Computed values

1. CaTlI3, Pb substituting for Tl in a sheet, 1 in 6: GGA-PBEsol cell spin magnetic moment 1 Bohr magnetons, largest atomic spin magnetic moment 0.406 Bohr magnetons
2. FeNaGe2O6 (space group C2/c, monoclinic), neutral oxygen vacancy (V_O) (2-fold site), supercell of 40 atoms: r2SCAN meta-GGA (remark: not the ground state) cell spin magnetic moment 20 Bohr magnetons, largest atomic spin magnetic moment 4.050 Bohr magnetons
3. InAsO4 (space group Cmcm, orthorhombic), lead substituting for indium (Pb_In), 1 out of 8: vdW-DF-C09 cell spin magnetic moment 0.921 Bohr magnetons, largest atomic spin magnetic moment 0.219 Bohr magnetons
4. PbRb4Br6 (space group R-3c, rhombohedral), neutral rubidium vacancy (V_Rb) (6-fold site), supercell of 44 atoms: DFT-LDA cell spin magnetic moment 0.990 Bohr magnetons, largest atomic spin magnetic moment 0.072 Bohr magnetons
5. Mn3VTe8, neutral vanadium on the tellurium site (next to 3 Mn) in a sheet, supercell of 36 atoms: GGA-PBEsol (remark: doubtful: the moment doesn't fit the electron count, so bands are partly filled on this k-mesh) cell spin magnetic moment 24.81 Bohr magnetons, largest atomic spin magnetic moment 2.771 Bohr magnetons
6. wurtzite-stannite CdCu2SiS4, vanadium substituting for cadmium, 1 out of 4: r2SCAN meta-GGA cell spin magnetic moment 3 Bohr magnetons, largest atomic spin magnetic moment 2.480 Bohr magnetons
7. Hf2BaO5 (space group C2/m, monoclinic), hydrogen substituting for oxygen (H_O) (site 5 of 8), 1 out of 30: r2SCAN meta-GGA (remark: doubtful) cell spin magnetic moment 0.333 Bohr magnetons, largest atomic spin magnetic moment 0.035 Bohr magnetons
8. V2HfSrO8 (space group P-3m1, trigonal), neutral oxygen vacancy (Vac_O) (1-fold site), supercell of 36 atoms: r2SCAN meta-GGA (remark: doubtful) cell spin magnetic moment 2 Bohr magnetons, largest atomic spin magnetic moment 1.287 Bohr magnetons
9. GaAl2B2As5 (space group R3m), Pb substituting for Ga, 1 in 4: GGA-PBEsol (remark: doubtful: the moment doesn't fit the electron count, so bands are partly filled on this k-mesh) cell spin magnetic moment 0.556 Bohr magnetons, largest atomic spin magnetic moment 0.095 Bohr magnetons
10. Mo2NaK3O8 (space group P-3m1, trigonal), nitrogen substituting for oxygen (N_O) (3-fold site), 1 out of 24: DFT-LDA cell spin magnetic moment 1 Bohr magnetons, largest atomic spin magnetic moment 0.687 Bohr magnetons
11. rhombohedral SbI3, tellurium substituting for iodine (Te_I), 1 out of 24: rev-vdW-DF2 cell spin magnetic moment 0.998 Bohr magnetons, largest atomic spin magnetic moment 0.323 Bohr magnetons
12. Zn3Mg4O7 (space group R3m, rhombohedral), nitrogen substituting for oxygen (N_O) (site 5 of 7), x_N = 4.76%: r2SCAN meta-GGA cell spin magnetic moment 1 Bohr magnetons, largest atomic spin magnetic moment 0.442 Bohr magnetons
13. ReO2F3 (space group P21/c, monoclinic), nitrogen substituting for oxygen (N_O) (site 2 of 2), 1 out of 16: r2SCAN meta-GGA cell spin magnetic moment 1 Bohr magnetons, largest atomic spin magnetic moment 0.520 Bohr magnetons
14. SnPbAg2Cl6 (space group R3, rhombohedral), neutral silver vacancy (V_Ag) (site 1 of 2), supercell of 30 atoms: DFT-LDA (remark: doubtful: the moment doesn't fit the electron count, so bands are partly filled on this k-mesh) cell spin magnetic moment 0.781 Bohr magnetons, largest atomic spin magnetic moment 0.166 Bohr magnetons
15. AlIn7P8 (space group Fmm2, orthorhombic), neutral phosphorus on the indium site (P_In) (site 1 of 3), supercell of 32 atoms: AM05 cell spin magnetic moment 0.000 Bohr magnetons, largest atomic spin magnetic moment 0.000 Bohr magnetons
16. Ba3Sn2O7 (space group I4/mmm), Fe substituting for Sn, 1 in 4: GGA-PBEsol cell spin magnetic moment 4 Bohr magnetons, largest atomic spin magnetic moment 3.008 Bohr magnetons